BLYP gives La$_4$InSbS$_9$ (P4$_1$2$_1$2) a theoretical minimum direct band gap of 2.21 eV. Measurements on it find an optical gap of 2.07 eV.
B3LYP gives NaB$_{15}$ (Imma) a theoretical minimum direct band gap of 1.18 eV.